{"compound": "Ga3AlAs4", "space_group": "P3m1", "system": "(11-20) surface, thickness t = 4.1 Å", "method": "GGA-PBEsol", "ionization energy [eV]": 5.49}
{"compound": "GeSnO4", "space_group": "Cmmm", "system": "(010) surface, 10.0 Å film", "method": "GGA-PBE", "ionization energy [eV]": 7.17}
{"compound": "gallium(II) sulfide", "system": "two-dimensional crystal", "method": "PBE+D3(BJ)", "ionization energy [eV]": 6.26}
{"compound": "Bi2Te2Se", "space_group": "R3m", "system": "two-dimensional crystal, thickness of 2 layers", "method": "PBE+D3(BJ)", "remark": "doubtful", "ionization energy [eV]": 5.62}
{"compound": "reidite (zirconium silicate)", "system": "(001) surface, thickness t = 10.6 Å", "method": "GGA-PBE", "ionization energy [eV]": 7.36}
{"compound": "Bi2Sb2Se2STe3", "system": "two-dimensional crystal", "method": "GGA-PBE", "remark": "doubtful", "ionization energy [eV]": 5.32}
{"compound": "In2GaP2As", "space_group": "Imm2", "system": "(100) surface, 8.3 Å film", "method": "DFT-LDA", "ionization energy [eV]": 5.31}
{"compound": "BaAlSiH", "space_group": "P3m1", "system": "(11-20) surface, thickness t = 8.6 Å", "method": "GGA-PBEsol", "ionization energy [eV]": 3.75}